DFT results

Crystal  Symmetry  Method  ΔHf [eV/atom]
Mo5Nb3  Cmmm  DFT (r2SCAN)  -0.11
ordered Hf0.25Zr0.75N  Pm-3m  r2SCAN+D3(BJ)  -2.00
Fr3HBrCl  C2/m  DFT (PBEsol)  -1.27
CuHgCdMgO4  Cm  DFT (PBEsol)  -1.04
Sn5Si3C2  R3m  hybrid DFT (HSE06)  0.64
MgLa3N  Pm-3m  DFT (PBEsol)  -0.64
Mg3BaO4  Pm-3m  DFT (r2SCAN)  -2.21
AlTi4AsN2  P-6m2  SCAN  -1.36
KNaS  P4/nmm  DFT (PBEsol)  -0.88
Sn2OFBr  Cmme  SevenNet-l3i5+D3(BJ) (machine-learned potential)  -1.58
MgLaSn  P63/mmc  OFR2  -0.65
LuAlO3  Pmc21  r2SCAN+rVV10  -3.60